First-principles data

| compound | symmetry | case | theory | result |
|---|---|---|---|---|
| Ba₄Ge | Pm3̄m, cubic | - | r2SCAN | smallest eigenvalue of the plasma frequency tensor 1.29 eV; integrated solar absorptance A_sol of an optically flat surface 51 %; localized surface plasmon resonance quality factor −ε_1/ε_2 at 555 nm 0.42; reflectivity R(λ = 555 nm) 48 %; luminous transmittance in daylight (10 nm film) 48 %; absolute reflectance anisotropy between polarizations at 555 nm 0 points |
| CaIn2Sn2 | Cmmm | wavelength: 300, thickness: 10 | PBE | smallest eigenvalue of the plasma frequency tensor 5.01 eV; reflectivity R(λ = 300 nm) 70 %; localized surface plasmon resonance quality factor −ε_1/ε_2 at 300 nm 1.51; CIE 1976 lightness (L*) 93; a* -1; b* (yellowness/blueness) 3 |
| Ca2AuIn | Fm-3m | wavelength: 633, thickness: 10 | PBE | smallest eigenvalue of the plasma frequency tensor 6.12 eV; reflectivity R(λ = 633 nm) 58 %; localized surface plasmon resonance quality factor −ε_1/ε_2 at 633 nm 0.71; CIE 1976 lightness (L*) 78; a* 3; b* (yellowness/blueness) 2 |
| Ta₂YO₆ | Pmn2₁, orthorhombic | - | r2SCAN | smallest eigenvalue of the plasma frequency tensor 2.46 eV; integrated solar absorptance A_sol of an optically flat surface 68 %; localized surface plasmon resonance quality factor −ε_1/ε_2 at 633 nm 0.00; reflectivity R(λ = 633 nm) 7 %; luminous transmittance in daylight (10 nm film) 94 %; absolute reflectance anisotropy between polarizations at 633 nm 8 points |
| Pt₃Li₅B | P6̄2m, hexagonal | - | r2SCAN | smallest eigenvalue of the plasma frequency tensor 2.48 eV; integrated solar absorptance A_sol of an optically flat surface 50 %; localized surface plasmon resonance quality factor −ε_1/ε_2 at 633 nm 0.00; reflectivity R(λ = 633 nm) 46 %; luminous transmittance in daylight (10 nm film) 27 %; absolute reflectance anisotropy between polarizations at 633 nm 3 points |
| Hf₂MgN₃ | R3m, rhombohedral | wavelength: 633, thickness: 10 | PBEsol | smallest eigenvalue of the plasma frequency tensor 0.98 eV; spectral width of the transparent region above the lowest plasmon frequency 0.00 eV; reflectivity R(λ = 633 nm) 29 %; localized surface plasmon resonance quality factor −ε_1/ε_2 at 633 nm 0.00; CIE 1976 lightness (L*) 64; a* -7 |
| Rb4Au3 | I-43d | - | r2SCAN | smallest eigenvalue of the plasma frequency tensor 1.80 eV; integrated solar absorptance A_sol of an optically flat surface 76 %; localized surface plasmon resonance quality factor −ε_1/ε_2 at 633 nm 0.00; reflectivity R(λ = 633 nm) 3 %; luminous transmittance in daylight (10 nm film) 91 %; absolute reflectance anisotropy between polarizations at 633 nm 0 points |
| CaYS2 | R-3m | - | r2SCAN+rVV10 | smallest eigenvalue of the plasma frequency tensor 3.96 eV; integrated solar absorptance A_sol of an optically flat surface 45 %; localized surface plasmon resonance quality factor −ε_1/ε_2 at 633 nm 1.23; reflectivity R(λ = 633 nm) 59 % |
| ScN₆ | P6₃/m, hexagonal | - | r2SCAN | smallest eigenvalue of the plasma frequency tensor 1.24 eV; integrated solar absorptance A_sol of an optically flat surface 54 %; localized surface plasmon resonance quality factor −ε_1/ε_2 at 800 nm 0.26; reflectivity R(λ = 800 nm) 42 %; luminous transmittance in daylight (10 nm film) 52 %; absolute reflectance anisotropy between polarizations at 800 nm 28 points |
| TaCaN₂ | P6₃/mmc, hexagonal | wavelength: 555, thickness: 200 | PBEsol | smallest eigenvalue of the plasma frequency tensor 4.28 eV; second-largest principal plasma energy ħω_p as a fraction of the largest 1; spectral width of the transparent region above the lowest plasmon frequency 0.00 eV; reflectivity R(λ = 555 nm) 21 %; localized surface plasmon resonance quality factor −ε_1/ε_2 at 555 nm 0.00; CIE 1976 lightness (L*) 55 |
| Pd₇Te₄ | P4̄3m, cubic | - | r2SCAN | smallest eigenvalue of the plasma frequency tensor 4.87 eV |
| Hf₂SbN₂ | P3̄m1, trigonal | wavelength: 633, thickness: 10 | r2SCAN | smallest eigenvalue of the plasma frequency tensor 1.16 eV; reflectivity R(λ = 633 nm) 38 %; localized surface plasmon resonance quality factor −ε_1/ε_2 at 633 nm 0.00; CIE 1976 lightness (L*) 63; a* 6; b* (yellowness/blueness) 3 |